DFT results

NiWF6 [#148] / DFT (PBEsol) / average nearest-neighbor distance: 1.950 Å
RbC2N2Br [#12], (001) biaxial strain, ε_∥ = -2.25%, ε_⊥ = 0 / DFT (PBEsol) / average nearest-neighbor distance: 1.620 Å / minimum first-shell distance around Br: 2.091 Å / longest center-to-vertex distance in the Br coordination polyhedron: 2.091 Å
YIn2SbTe6 [#6], keeping the BiIn2SbTe6 lattice / r2SCAN+rVV10 / average nearest-neighbor distance: 2.939 Å / average distance from the Y site to its 6 nearest neighbors: 3.081 Å
SrPb3S4 [#166], ε = +1% along [1-100], all other strain components zero / r2SCAN meta-GGA / average nearest-neighbor distance: 3.000 Å / minimum first-shell distance around S: 2.997 Å / longest center-to-vertex distance in the S coordination polyhedron: 3.038 Å
Ru3CN2 [#38], keeping the Ta3CN2 lattice / r2SCAN meta-GGA / average nearest-neighbor distance: 1.952 Å / average distance from the Ru site to its first coordination shell: 2.167 Å
IrAgCu2Al4 [Cmm2], on the lattice of IrCoCu2Al4 / r2SCAN meta-GGA / average nearest-neighbor distance: 2.502 Å / average distance from the Ag site to its 14 nearest neighbors: 2.738 Å
CsKSe [C2/m], on the lattice of CsTlSe / r2SCAN meta-GGA / average nearest-neighbor distance: 3.161 Å / average distance from the K site to its 3 nearest neighbors: 3.085 Å
Mo4STe7 [#156], ε = -3% along [0001], all other strain components zero / r2SCAN+rVV10 / average nearest-neighbor distance: 2.668 Å / minimum first-shell distance around S: 2.465 Å / longest center-to-vertex distance in the S coordination polyhedron: 2.465 Å